WC predicts that AgLiYBa (No. 139) (remark: doubtful: it includes the strain energy of another functional's geometry) has a mixing energy relative to BaYAg₂ and BaYLi₂ in the P4/mmm structure of -25.76 meV per atom.